{"formula": "Mo2S3Se", "sg": "P3m1", "case": "+3% biaxial strain in the (0001) plane, other dimensions held", "xc": "PBEsol", "remark": "doubtful: the gap is so narrow that the bands may be inverted", "hole eff. mass (directional harmonic avg.) [m_e]": 0.683}